Calculated properties

Formula & Symmetry & System & Theory & Remark & Result \\
\hline
LaUAs2 & P4/mmm & - & PBEsol+D3(BJ) & - & N(E) within ~0.2 eV of E_F 1.966 states/eV per atom; mean Fermi speed 1.107 10⁵ m/s; spin polarization near E_F 83.80 %; largest on-site spin moment 2.107 μB \\
Pd5V4 & I4/mmm & (001) surface plane, 3.7 Å slab & r2SCAN meta-GGA & - & calculated VBM–CBM gap 0.00 eV \\
Ba2P & Fd-3m & (001) surface plane, 9.8 Å slab & WC & - & WF 0.62 eV \\
Au3Ni8Sc & R3m & neutral missing gold atom (next to 1 Au, 12 Ni and 3 Sc), calculated in a cell of 36 atoms & vdW-DF2 & - & N(E) within ~0.4 eV of E_F 1.133 states/eV per atom \\
Al3CrLa2 & P63/mmc & substitutional molybdenum impurity at the chromium site, 1 of 6 replaced & r2SCAN+rVV10 & - & energy of substitution 0.23 eV \\
CoMoP & Pnma & (100) surface plane, 5.7 Å slab & DFT (PBEsol) & - & WF 4.97 eV \\
Cd8S4SeTe3 & Cm & - & BEEF-vdW & doubtful: it includes the strain energy of another functional's geometry & ΔH_f -0.54 eV per atom \\
Ga5P2AsSb2 & C2 & - & r2SCAN meta-GGA & - & calculated maximum bandgap in the neighbourhood of the Fermi energy 0.588 eV; calculated highest occupied to lowest unoccupied eigenvalue gap 0.588 eV \\